Calculated properties

Formula; Space group; Case; Functional; Computed maximum bandgap in the neighbourhood of the Fermi energy [eV]; Computed gap between the highest occupied and lowest unoccupied levels [eV]
monoclinic PtHf3Se8; C2/m, monoclinic; neutral vacancy on the selenium sublattice (site 3 of 4), 36-atom supercell; rVV10; 0.302; 0.000